First-principles data

r2SCAN, of the electrons alone, at long wavelengths predicts that scandium dioxide (ScO₂) [C2/m] has a birefringence magnitude of 0.192 and a refractive index n of 2.115.

r²SCAN predicts that Na2PtO2 [Immm] has a net spin moment of 0.00 μ_B/atom.

HSE06, on the structure from r2SCAN+U, of the electrons alone, at long wavelengths predicts that melilite-type Ba₂CoSi₂O₇ has a birefringence magnitude of 0.009 and a refractive index n of 1.698.

HSE predicts that Rb₂Te₃ [Pnma] has a calculated direct band gap of 1.50 eV, a ρ_calc of 4.34 g cm⁻³ and a decomposition energy ΔE_d (compound minus competing phases) of -21 meV atom⁻¹.

r2SCAN+rVV10, from the elastic constants predicts that ZnInGaSe₄ [I4̄] has a longitudinal sound velocity v_l (polycrystalline average) of 3.75 km/s, a shear-wave speed in the polycrystal of 2.10 km/s and a Debye temperature (T_D) derived from the elastic tensor of 235 K.

r2SCAN+rVV10 gives Fe₇Ga [I4/mmm] a heat of formation of -0.07 eV per atom.

linear response in r2SCAN predicts that LiSc₃S₄ [C2/m] (spin-orbit: if heavy) has an electron-phonon coupling parameter λ_el-ph of 0.36.

r2SCANh predicts that Magnéli phase V₅O₉ [P1̄] has a calculated bandgap of 0.86 eV. Experimentally, it has a band gap of 0.2 eV.

GGA-PBEsol gives Pr₃SbTe₂ [Immm] a ρ_calc of 6.97 g cm⁻³, a decomposition energy ΔE_d (compound minus competing phases) of -2 meV atom⁻¹ and a total density of states (TDOS) at E_F of 0.49 per eV per atom.

HSEsol gives Ba₃SeO₆ [R3̄] (remark: without LO-TO splitting) a highest optical phonon frequency at Γ of 745 cm^-1.

r²SCAN predicts that Li₄CuGa₃ [R3m] has a calculated bandgap of 0.00 eV.

r2SCAN+rVV10 predicts that Cu₂SiTe₃ [Cc] has a lattice thermal conductivity along the a axis at 300 K from the Boltzmann transport equation with r2SCAN of 7.23 W/(m K), a κ_lat,b (300 K, BTE, r2SCAN) of 6.78 W/(m K), a lattice contribution to the c-axis thermal conductivity at 300 K from Boltzmann transport theory at the r2SCAN level of 7.03 W/(m K), a Λ at κ_cum/κ_L = 0.5 (r2SCAN phonon BTE, 300 K) of 152.4 nm, an isotopically pure average lattice thermal conductivity at 300 K (r2SCAN, BTE) of 7.10 W/(m K) and a τ_4ph⁻¹/τ_tot⁻¹ for heat-carrying modes (r2SCAN-BTE, T = 300 K) of 13.0 %.